We ran rev-vdW-DF2 on an ordered monolayer of the phosphonic acid C2H7O3P (R-PO(OH)2 → RPO3H* + H*, R = ethyl, H* on a surface anion) on ($\bar{1}$11) face of bare monoclinic HfO$_{2}$ (1-molecule cell, 2.29 molecules/nm²) (remark: protons moved, so the layer isn't quite the equation's product) and found that its average number of bonds formed with the substrate is 3 per molecule and its average O(molecule)–Hf(surface) bond distance is 2.16 angstrom.

When an ordered monolayer of the thiol C2H6S (R-SH → RS* + ½ H2, R = ethyl) on bare Ta(110) surface (1-molecule cell, 4.35 molecules/nm²) is calculated with rev-vdW-DF2, the average number of bonds formed with the substrate is 4 per molecule and the average S(molecule)–Ta(surface) bond distance is 2.59 angstrom.